{"formula": "(101̄0) Bi₂NdLi₃ surface", "sg": "#164", "case": "film 4.0 angstroms in thickness", "xc": "PBEsol", "net spin moment [μB/atom]": 0.56}
{"formula": "(110) Al₅NiCo₄ surface", "sg": "#123", "case": "film 6.0 angstroms in thickness", "xc": "HSEsol", "calculated energy gap [eV]": 0.00}
{"formula": "ordered Cs₀.₈₇₅Na₀.₁₂₅Te", "sg": "#8", "xc": "r2SCAN", "remark": "doubtful: it includes the strain energy of another functional's geometry", "energy of mixing ΔE_mix (reference states: NaTe and CsTe, both in space group Pbam) [meV per atom]": 23.05}
{"formula": "(101) FeTi₂ surface", "sg": "#139", "case": "film 8.4 angstroms in thickness", "xc": "LDA", "work function Φ [eV]": 3.47}
{"formula": "TaNbNi", "sg": "Fmmm", "case": "(110) surface, 8.4 Å film", "xc": "PBEsol", "surface energy per unit area [J/m^2]": 2.81}
{"formula": "V4Mo3", "sg": "R-3m", "case": "(0001) surface, 18.6 Å film", "xc": "rMS-RPBEl", "average DOS within approximately ±0.2 eV of the Fermi level [states/eV per atom]": 0.896}
{"formula": "Ba6ScPbO2", "sg": "Fm-3m", "xc": "vdW-DF", "transverse elastic wave velocity in the polycrystal [km s⁻¹]": 1.670, "Debye temperature Θ_D from the average sound velocity [K]": 169.2}
{"formula": "(110) BiAgSrBa surface", "sg": "#216", "case": "film 8.6 angstroms in thickness", "xc": "HSE06", "ionization potential (IP) [eV]": 2.97}
{"formula": "Hg5S2Te3", "sg": "F222", "case": "Bi substituting for Te (site 1 of 2), 1 in 9", "xc": "r2SCAN", "substitutional energy [eV]": 1.29}
{"formula": "ordered Mg₀.₂Cd₀.₈Te", "sg": "#160", "xc": "SG4", "effective mass of electrons [m0]": 0.08}
{"formula": "YRh4Ge2", "sg": "P42/mnm", "xc": "TM", "average DOS within approximately ±0.4 eV of the Fermi level [states/eV per atom]": 0.677}
{"formula": "AlPt₄Sc₂Si₃", "sg": "#115", "case": "In(Si) center (8-fold site), 1/12 substitution", "xc": "r2SCAN", "average DOS within approximately ±0.4 eV of the Fermi level [states/eV per atom]": 0.524}
{"formula": "AgCu₃Ac₄O₄SeS₃", "sg": "#8", "xc": "MACE-MPA-0 (machine-learned potential)", "average volume per atom [Å³ per atom]": 19.5}
{"formula": "(100) Al₂GaAsSb₂ surface", "sg": "#119", "case": "film 6.4 angstroms in thickness", "xc": "r2SCAN", "surface energy per unit area [J/m^2]": 0.69}
{"formula": "(010) Sn₂BaTe₃ surface", "sg": "#2", "case": "film 14.0 angstroms in thickness", "xc": "HSE12s", "calculated energy gap [eV]": 1.15}
{"formula": "SnTa₂Se₄", "sg": "#8", "case": "Ta(Se)⁰ center (3-fold site), pure-element reservoirs, 35-atom supercell", "xc": "PET-OMat-S (machine-learned potential)", "formation energy E_f [eV]": 3.76}
{"formula": "Pt₂HfS₆", "sg": "#148", "xc": "vdW-DF3-opt1", "average volume per atom [Å³ per atom]": 19.9}
{"formula": "Sc₂SrTe₄", "sg": "#11", "case": "Y(Sr) center, 1/4 substitution", "xc": "HSE06", "remark": "doubtful: it includes the strain energy of another functional's geometry", "substitutional energy [eV]": 0.56}
{"formula": "W₄VCN₄", "sg": "#156", "xc": "r2SCAN", "a [Å]": 2.855, "lattice constant c [Å]": 14.05}
{"formula": "L21 GaMnCo₂", "case": "Mg(Co) center, 1/16 substitution", "xc": "SOGGA", "average DOS within approximately ±0.4 eV of the Fermi level [states/eV per atom]": 0.741, "spin polarization near E_F [%]": 40.43, "net μ_spin per cell [μ_B]": 33.34, "highest spin moment of any atom [μ_B]": 2.813}
{"formula": "Cu3Au-type Ir₃V", "case": "W(Ir) center, 1/24 substitution", "xc": "SG4", "remark": "doubtful: it includes the strain energy of another functional's geometry", "substitutional energy [eV]": 0.67}
{"formula": "(010) Zn₂MgSrF₈ surface", "sg": "#65", "case": "film 3.5 angstroms in thickness", "xc": "PBEsol", "CBM depth below vacuum [eV]": 3.00}
{"formula": "GaZnZr₄", "sg": "#124", "case": "Zn(Zr)⁰ center, pure-element reservoirs, 24-atom supercell", "xc": "PBEsol", "formation energy E_f [eV]": 0.85}
{"formula": "ScLa₄", "sg": "#139", "xc": "r2SCAN+SOC", "average DOS within approximately ±0.2 eV of the Fermi level [states/eV per atom]": 1.404}
{"formula": "(112̄0) AgCo surface", "sg": "#156", "case": "film 4.0 angstroms in thickness", "xc": "r2SCAN", "remark": "doubtful", "spin polarization near E_F [%]": -45.63}
{"formula": "YPtCuGa2", "sg": "P4/nmm", "case": "Pd substituting for Pt, 1 in 6", "xc": "PBEsol", "remark": "doubtful: it relaxed to a cell whose proportions differ from the given one's by over 8%", "average DOS within approximately ±0.4 eV of the Fermi level [states/eV per atom]": 0.494}
{"formula": "(100) NiPtCo₂ surface", "sg": "#139", "case": "film 3.6 angstroms in thickness", "xc": "r2SCAN", "surface energy per unit area [J/m^2]": 2.26}
{"formula": "Zn₄AgCa₂Ge₃", "sg": "#115", "case": "Zn(Ca)⁰ center, pure-element reservoirs, 30-atom supercell", "xc": "r2SCAN", "formation energy E_f [eV]": 2.93}
{"formula": "(101̄0) ordered PbSn₂S₁.₅Se₁.₅ surface", "sg": "#164", "case": "film 10.8 angstroms in thickness", "xc": "HSE12", "CBM depth below vacuum [eV]": 4.06}
{"formula": "Sn₂AgTeSe₃", "sg": "#166", "case": "Sn(Te)⁰ center, pure-element reservoirs, 28-atom supercell", "xc": "optB88-vdW", "remark": "doubtful: it includes the strain energy of another functional's geometry", "formation energy E_f [eV]": 0.56}
{"formula": "(100) Cu₈Au₂Ge surface", "sg": "#12", "case": "film 12.6 angstroms in thickness", "xc": "HSE06", "average DOS within approximately ±0.2 eV of the Fermi level [states/eV per atom]": 0.250}
{"formula": "(001) Ni₄Pd₃Co₂ surface", "sg": "#12", "case": "film 11.0 angstroms in thickness", "xc": "LDA", "net spin moment [μB/atom]": 0.85}